DFT results

[DFT (r2SCAN)] U2SbO2 (I4/mmm): N(E_F) with SOC = 0.82 per eV per atom
[DFT (r2SCAN)] Y2Cu (Pnma, #62): average Bader charge of Y = 1.26 e, average Bader charge of Cu = -2.52 e
[DFT (r2SCAN)] NaNd2CuS4 (Cmcm, #63): m_e* = 0.66 m_0
[DFT (r2SCAN)] Li5BiO5 (C2/m, #12): mean Bader basin volume V_Bader of Li = 3.3 Å³, mean Bader basin volume V_Bader of Bi = 11.9 Å³, mean Bader basin volume V_Bader of O = 17.3 Å³
[DFT (r2SCAN)] Ti3NiIr2ZnAl2 (Amm2, #38), Mössbauer signal from 193Ir nuclei: Ir isomer shift relative to Ir metal = 1.54 mm/s
[DFT (r2SCAN)] ErGa (Cmcm, #63): absorptive part of the interband relative permittivity at 0.5 eV = 28, absorptive part of the interband relative permittivity at 0.75 eV = 28, absorptive part of the interband relative permittivity at 1 eV = 25, absorptive part of the interband relative permittivity at 1.25 eV = 19, absorptive part of the interband relative permittivity at 1.5 eV = 19, absorptive part of the interband relative permittivity at 2 eV = 15
[r²SCAN+rVV10] PbGa2Br2Cl2 (C2/m, #12): number of electrons in occupied 6s states per Pb atom = 2.0, DOS-weighted average of E − E_VBM over occupied Pb 6s states = -6.85 eV, number of electrons in occupied 6p states per Pb atom = 1.3, number of electrons in occupied 4s states per Ga atom = 1.9, DOS-weighted average of E − E_VBM over occupied Ga 4s states = -3.06 eV, number of electrons in occupied 4p states per Ga atom = 0.9
[DFT (r2SCAN)] Y3Mg7Pt4 (C2/m): spectral reflectance R(λ) at 450 nm = 53 %, spectral reflectance R(λ) at 550 nm = 63 %, spectral reflectance R(λ) at 633 nm = 67 %, spectral reflectance R(λ) at 650 nm = 67 %
[r²SCAN+rVV10] CrTa2SeS5 (Cm, #8): unscreened plasma frequency = 1.54 eV, √⟨v_F²⟩ = 2.07 ×10⁵ m/s, resistivity–mean free path product (ρλ) = 45.7 ×10⁻¹⁶ Ω m², lowest Drude plasma frequency = 0.33 eV, maximum plasma energy ħω_p = 1.89 eV, product of resistivity and electron mean free path along the most favourable axis = 30.3 ×10⁻¹⁶ Ω m²
[DFT (r2SCAN)] primitive-mixed CuAu copper zinc tin sulphide: C11 = 103 GPa, C12 = 66.3 GPa, C13 = 64.2 GPa, C33 = 104 GPa, C44 = 43.9 GPa, C66 = 46.6 GPa
[DFT (r2SCAN)] MgNbIr2 (P4/mmm, #123): CIE L* = 79, CIELAB a* = 4, b* value = 2, chroma in the CIE L*a*b* colour space = 4
[r²SCAN+rVV10] C14H24Cl2N4O10 (P-1, #2): DOS effective mass m_d* of the conduction band = 12 m_0, effective density of states in the conduction band at 300 K = 1e+21 cm^-3, energy distance from the lowest conduction band to the next = 0.00 eV, hole effective mass m_p* = 45 m_0, hole density-of-states effective mass = 14 m_0, effective density of states in the valence band at 300 K = 1.3e+21 cm^-3
[r²SCAN+U+rVV10] CuMoBr6 (R-3): mean atomic volume = 25.1 Å³/atom
[r²SCAN+U shifted to the HSE06 gap] MgFeCr4O8 (Cm, #8): absorption threshold for vertical transitions at α = 10 μm⁻¹ = 4.46 eV, direct contribution to the absorption coefficient at 589 nm = 0.00 per μm, ideal solar cell efficiency for a 0.5 μm thick absorber with direct absorption only = 6.0 %
[DFT (r2SCAN)] Ca4Pt2N (I4/mmm, #139): mean Bader basin volume V_Bader of Ca = 14.0 Å³, mean Bader basin volume V_Bader of Pt = 42.8 Å³, mean Bader basin volume V_Bader of N = 17.5 Å³
[DFT (r2SCAN)] CaIr4Si2 (P4_2/mnm, #136): CIE L* = 76, CIELAB a* = 2, b* value = -3, chroma in the CIE L*a*b* colour space = 4